First-principles data

When valence-band holes in CdSnAsP in No. 24 is calculated with r²SCAN with spin–orbit coupling (remark: The undoped crystal's own electrons and holes change the coefficient by 10 μV/K or more up to 10¹⁸ per cm³ at 600 K and up to 10¹⁹ at 900 K, and the second set's often at heavier doping and lower temperature too. Those values, of which some even have their sign reversed, hang on the gap, and on giving electrons and holes the same relaxation time. r2SCAN usually makes a gap too narrow. HSE06 gives these bands a gap of 0.75 eV), the highest power factor over relaxation time (300 K) is 10 ×10¹⁰ W/(m K² s), the highest power factor over relaxation time (600 K) is 34 ×10¹⁰ W/(m K² s) and the highest power factor over relaxation time (900 K) is 62 ×10¹⁰ W/(m K² s).

When ZrTi$_{2}$Ga$_{4}$ in No. 139 is calculated with r²SCAN, the percent change of axes for 1 percent of volume (a) is 0.28 and the percent change of axes for 1 percent of volume (c) is 0.43.